Calculated properties

PbAgBr3 (space group No. 161) was studied in HSE06, where its calculated min. direct gap equals 3.45 eV. Within HSE06, CdBa2B6O12 (space group No. 148) is found to have a calculated min. direct gap of 6.73 eV.